r²SCAN gives orthorhombic W5Ta (space group Cmmm, orthorhombic) ([001] axis strained uniaxially by -2.4%) (remark: without LO-TO splitting) a highest phonon wavenumber at q = 0 (without LO–TO splitting) of 231 cm^-1.

PBEsol predicts that NaBiOTe (space group P4/nmm) has a compression modulus of 56 GPa.